Formula, Space group, Theory, Result
C24H16Cl2CuN2O4, P-1, DFT-HSE06, computed smallest direct gap 3.25 eV
VTl2KO4, Pmn21, r²SCAN+rVV10, conduction-band mass along the layers 0.68 m₀; n-type DOS effective mass 1.5 m₀; effective density of states in the conduction band at room temperature 4.4e+19 cm^-3; splitting between the lowest and second-lowest conduction bands 0.40 eV; m_h 1.7 m₀; hole effective mass parallel to the layers 1.2 m₀
Np3TlNa2Te6, C2/m, DFT-HSE06, computed band-gap energy 1.38 eV
In3Pt2RhLa3, P-62m, DFT-r2SCAN, nearest-neighbour bond length d(Rh–In) 2.78 Å; nearest-neighbour bond length d(Pt–In) 3.01 Å; nearest-neighbour bond length d(La–Pt) 3.11 Å
NaPuMoO4(SeO4), I-4, DFT-r2SCAN, nearest-neighbour bond length d(Se–O) 1.65 Å; nearest-neighbour bond length d(Mo–O) 1.78 Å; nearest-neighbour bond length d(Pu–O) 2.40 Å; nearest-neighbour bond length d(Na–O) 2.53 Å
12R-Mn3CeBa4O12, -, r²SCAN+U, bulk modulus 124 GPa
Pd2ScLi, P4/mmm, DFT-r2SCAN, spectral reflectance R(λ) at 450 nm 52 %; spectral reflectance R(λ) at 550 nm 53 %; spectral reflectance R(λ) at 633 nm 55 %; spectral reflectance R(λ) at 650 nm 56 %
Mn3GeO6, R3, DFT-HSE06, maximum absolute local magnetic moment on Mn (atomic-sphere integration) 4.14 Bohr magnetons
Al3Ca6Si8N18, P1, DFT-r2SCAN, effective electron mass at 12° to the [1−10] direction 3.1 m₀; effective mass of electrons at an angle of 13° to the crystallographic c axis 12 m₀; effective electron mass at 17° to the [11−1] direction 25 m₀
Cr3S4-type Ti2FeS4, -, DFT-r2SCAN, "occupation n_3d per Fe atom 6.5; iron 3d band centre (filled states only, Fermi level at zero) -2.99 eV; occupation n_3d per Ti atom 2.8; titanium 3d band centre (filled states only, Fermi level at zero) -3.24 eV; occupation n_3p per S atom 4.7; sulfur 3p band centre (filled states only, Fermi level at zero) -4.32 eV"
CdPb4Te5, I4/mmm, r²SCAN+rVV10, nearest-neighbour bond length d(Cd–Te) 2.98 Å; nearest-neighbour bond length d(Pb–Te) 3.11 Å
InF4, C2/m, r²SCAN+rVV10, elastic stiffness constant C44 9.2 GPa; elastic stiffness constant C55 6.6 GPa; elastic stiffness constant C66 9.3 GPa; elastic stiffness constant C15 -8.1 GPa; elastic stiffness constant C25 2.8 GPa; elastic stiffness constant C35 -1.7 GPa
InSb3, P4/nmm, r²SCAN+rVV10, electric field gradient (EFG) V_zz at indium nuclei -1.34 ×10²¹ V/m²; (V_xx − V_yy)/V_zz at the In site 0.00; absolute value of eQV_zz/h at the indium nucleus 25.0 MHz; maximum indium nuclear quadrupole resonance (NQR) frequency 4.17 MHz
GaCo2Tb6, Immm, DFT-r2SCAN, volume per atom 24.3 A^3/atom
Sn3AgCu4La2, P-4m2, DFT-r2SCAN, real part of the dielectric function at 633 nm 0.38; imaginary part of the relative permittivity at 633 nm 16
TiZrRb2S5, Cmc21, r²SCAN+rVV10, absolute value of eQV_zz/h at the titanium nucleus 19.9 MHz; maximum titanium nuclear quadrupole resonance (NQR) frequency 4.07 MHz